compound, space group, case, method, remark, result
Zn2MgF6(10-10) surface, "P-31m, No. 162", film thickness 4.4 Å, vdW-DF3-opt2, -, E_vac − E_VBM 8.1 eV
Al2Zr3Hf3C2, "Cm, No. 8", -, r2SCAN+SOC, -, density of states within about 0.4 eV of the Fermi energy 0.576 states/eV per atom
CaRhSn2, Cmcm, "(001) surface, 3.7 Å film", SCAN+rVV10, doubtful: it includes the strain energy of another functional's geometry, surface energy per unit area 1.2 J/m2
Rh3IrMg4(10-10) surface, "R-3m, No. 166", film thickness 5.0 Å, r2SCAN, -, surface energy per unit area 1.8 J/m2
PdSrP, "I41md, No. 109", -, PET-OMAD-S (machine-learned potential), without LO-TO splitting, maximum zone-center phonon frequency (no LO-TO splitting) 327 cm⁻¹
Al3Sc2YN6, "P-3m1, No. 164", "v_Sc^× center, cell size N_atoms = 48", BLYP, "doubtful: the moment doesn't fit the electron count, so bands are partly filled on this k-mesh", total magnetic moment per cell 1.707 Bohr magnetons; largest local spin magnetic moment μ_spin 0.203 Bohr magnetons
Hg2MgSeTe2(010) surface, "Cm, No. 8", film thickness 4.5 Å, HISS+SOC, doubtful: it includes the strain energy of another functional's geometry, surface energy per unit area 0.2 J/m2
HfY2CaAs4, "P2/m, No. 10", "La_Ca center, 1 out of 4", r2SCAN, -, substitution energy E_sub -0.7 eV